alpha-quartz silicon dioxide, O interstitial neighboring C on the Si site (O_i–C_Si), charge -1, spin 1/2, about C1 symmetry, nucleus: Si with 5 O at 1.64 to 1.84 Å, 1.64 Å from the atom with the most spin / HSE06 (remark: this charge is never the stable one; the isotropic part lacks core polarization) / isotropic ²⁹Si hyperfine coupling a 47.2 MHz / axial ²⁹Si hyperfine coupling b (A∥ = a + 2b) -1.11 MHz
4H-silicon carbide, silicon–carbon divacancy (VSi–VC), 4H polytype, charge -3, spin 1/2, on the hexagonal site of C and the quasi-cubic site of Si, about Cs symmetry, nucleus: Si with 4 C at 1.88 Å, 3.06 Å from the atom with the most spin, mean of 2 alike / HSE06 (remark: the isotropic part lacks core polarization) / isotropic ²⁹Si hyperfine coupling a -24.9 MHz / axial ²⁹Si hyperfine coupling b (A∥ = a + 2b) -2.20 MHz
c-silicon, Cd substitutional (CdSi), charge +1, spin 3/2, about Td symmetry, nucleus: Si with 4 Si at 2.35 to 2.36 Å, 5.97 Å from the atom with the most spin, mean of 12 alike / HSE06 (remark: the isotropic part lacks core polarization) / isotropic ²⁹Si hyperfine coupling a -4.43 MHz / axial ²⁹Si hyperfine coupling b (A∥ = a + 2b) -1.74 MHz
beta-Si3N4 (P63/m), Cr on Si's site, charge -1, spin 3/2, about Cs symmetry, nucleus: Si with 4 N at 1.70 to 1.75 Å, 3.13 Å from the atom with the most spin, mean of 2 alike / HSE06 (remark: the isotropic part lacks core polarization) / isotropic ²⁹Si hyperfine coupling a -10.1 MHz / axial ²⁹Si hyperfine coupling b (A∥ = a + 2b) -0.88 MHz